DFT results

beta-silicon nitride, $\mathrm{Al_{Si}}$-$\mathrm{H_{i}}$ complex, charge 0, atom: N with 1 H at 1.06 Å, 2 Si at 1.78 Å and 1 Al at 1.92 Å, 1.1 Å from the defect; r2SCAN ΔSCF (remark: such values missed their lab check); N 1s binding energy shift with respect to the corresponding site in the pristine bulk 1.17 eV; N 1s core-level binding energy shift relative to the average over N sites in the perfect crystal 0.87 eV; initial-state contribution to the N 1s core-level shift relative to the same site in the perfect crystal 1.03 eV; final-state term of the N 1s CLS (referenced to the equivalent site in the defect-free bulk) 0.14 eV
a-SiO$_{2}$ (4.1 Si-CH$_{3}$/nm²), N atom (in a molecule with no bond to the surface; bonded to 2 N) of intact adsorbed benzotriazole, surface coverage 0.69 nm⁻²; r2SCAN ΔSCF on r2SCAN+rVV10 geometries (remark: not checked against measurements; one small patch, and a learned potential made the glass); core-level N 1s binding-energy shift (relative to N bonded to 2 N in gaseous benzotriazole) -1.27 eV; initial-state part of the N 1s shift (relative to N bonded to 2 N in gaseous benzotriazole) -0.37 eV; final-state (screening) part of the N 1s shift (relative to N bonded to 2 N in gaseous benzotriazole) -0.90 eV
Si(100)-2×1 surface saturated with H–Si–Si–OH dimers, all oriented the same way within a row, N atom (in C11H24N3Zr; bonded to 2 C and Zr; accepting an H bond from O; one of 2 alike) of reacted ZrCp(NMe2)3 (turned into C11H24N3Zr (with H from the slab, on O)), surface coverage 0.85 nm⁻²; r2SCAN ΔSCF on r2SCAN+rVV10 geometries (remark: not checked against measurements; other products may be lower); XPS chemical shift of N 1s relative to nitrogen bonded to 2 C and Zr in gaseous cyclopentadienyl tris(dimethylamino)zirconium -0.77 eV; initial-state part of the N 1s shift (relative to N bonded to 2 C and Zr in gaseous ZrCp(NMe2)3) 0.42 eV; final-state (screening) part of the N 1s shift (relative to N bonded to 2 C and Zr in gaseous ZrCp(NMe2)3) -1.19 eV
Al$_{0.25}$Ga$_{0.75}$N capped with Si$_{3}$N$_{4}$ on its polar surfaces, N atom (bonded to 1 H at 1.01 Å and 2 Si at 1.68 to 1.72 Å; 3.6 Å from the defect's centre; 3.2 Å into the amorphous Si3N4 from the interface at the metal face (0001) of Al0.25Ga0.75N) at an N vacancy (charge +1; 3.4 Å into the amorphous Si3N4 from the interface at the metal face (0001) of Al0.25Ga0.75N) in a stack; HSE06 ΔSCF (remark: atoms' shifts narrowly missed their lab check; one small model of the interface; includes this model's interface dipole); ΔE$_{B}$(N 1s) with respect to the mean E$_{B}$ inside the Al$_{0.25}$Ga$_{0.75}$N without the defect 0.57 eV
hydroxylated monoclinic HfO2(-111), with 2.3 terminal OH and 2.3 bridging OH per nm², N atom (bonded to N and O) of intact adsorbed N2O, coverage 0.76 per nm²; r2SCAN ΔSCF on r2SCAN+rVV10 geometries (remark: not checked against measurements; less sure, as electrons probably drifted into a level that the hole pulls down); core-level N 1s binding-energy shift (relative to N bonded to N and O in gaseous N2O) -1.58 eV; final-state (screening) part of the N 1s shift (relative to N bonded to N and O in gaseous N2O) -2.05 eV
wurtzite gallium nitride, $\mathrm{As_{N}}$-$\mathrm{Ga_{i}}$ complex, charge +3, atom: N with 5 Ga at 1.98 to 2.11 Å, 2.0 Å from the defect; PBEsol ΔSCF on r2SCAN geometries (remark: such values missed their lab check); N 1s core-level shift (CLS) referenced to the ideal bulk crystal 1.68 eV
bare (110)-oriented molybdenum surface, N atom (bonded to 2 H and N, and to Mo of the surface; one of 2 alike) of intact adsorbed N2H4, surface coverage 0.89 nm⁻²; r2SCAN ΔSCF on r2SCAN+rVV10 geometries (remark: not checked against measurements); N 1s XPS chemical shift vs. N bonded to 2 H and N in N$_{2}$H$_{4}$ vapor with the adsorbate-free substrate's work function added -0.15 eV; initial-state (IS) contribution to the N 1s core-electron binding energy (CEBE) shift from N coordinated by 2 H and one N in gaseous N$_{2}$H$_{4}$, corrected by adding the adsorbate-free substrate's work function 3.52 eV; final-state contribution to the N 1s core-level shift relative to N bonded to 2 H and N in gas-phase N$_{2}$H$_{4}$ after adding the work function of the adsorbate-free surface -3.67 eV
sinoite (disilicon dinitride oxide), $\mathrm{C_{N}}$-$\mathrm{v_{O}}$ complex, charge -1, atom: N with 3 Si at 1.70 to 1.75 Å, 2.8 Å from the defect; r2SCAN ΔSCF (remark: such values missed their lab check); N 1s core-level shift (CLS) referenced to the ideal bulk crystal -0.96 eV; initial-state term of ΔE$_{B}$(N 1s) (defective minus perfect crystal) -0.91 eV; final-state contribution to the N 1s core-level shift relative to the perfect crystal -0.05 eV
wurtzite AlN (space group P63mc), P on Al's site, charge 0, atom: N with 1 P at 1.78 Å and 3 Al at 1.91 to 1.97 Å, 1.8 Å from the defect; r2SCAN ΔSCF (remark: such values missed their lab check); N 1s core-level shift (CLS) referenced to the ideal bulk crystal 0.92 eV; initial-state term of ΔE$_{B}$(N 1s) (defective minus perfect crystal) 1.20 eV; final-state contribution to the N 1s core-level shift relative to the perfect crystal -0.28 eV
fully strained Al$_{0.25}$Ga$_{0.75}$N epilayer on GaN(0001), N atom (bonded to 1 H at 1.00 Å and 3 Ga at 1.95 to 1.96 Å; bonded to the added H; 1.2 Å into the GaN from the interface at the N face (000-1) of GaN) at interstitial H (charge +1; 0.2 Å into the GaN from the interface at the N face (000-1) of GaN) in a stack; HSE06 ΔSCF (remark: atoms' shifts narrowly missed their lab check; one small model of the interface; the alloy is an ordered stand-in); ΔBE (N 1s, same atom, with defect minus without) 1.27 eV
pristine RuAl(110), N atom (in C8H24N4Ta; bonded to 2 C and Ta, and to Ru of the surface; one of 2 alike) of reacted Ta(NMe2)5 (split into C8H24N4Ta (on Al and Ru), C2H5N (on Al and Ru) and H (on Ru)), surface coverage 1.00 nm⁻²; RPBE ΔSCF on r2SCAN+rVV10 geometries (remark: not checked against measurements; other products may be lower); N 1s core-level shift with respect to the mean of the nonequivalent N sites bound to 2 C and Ta in gaseous PDMAT after adding the adsorbate-free surface's work function 0.32 eV
amorphous InGaZnO$_{4}$ surface with OH at an areal density of 6.9 nm⁻², N atom (bonded to 2 C and Hf; one of 2 alike) of intact adsorbed HfCp(NMe2)3, surface coverage 0.86 nm⁻²; PBEsol ΔSCF on r2SCAN+rVV10 geometries (remark: not checked against measurements; one small patch, and a learned potential made the glass; the surface is metastable, as it has a lower form); BE(N 1s) − BE(N 1s of N bound to 2 C and one Hf in gas-phase HfCp(NMe2)3) -0.18 eV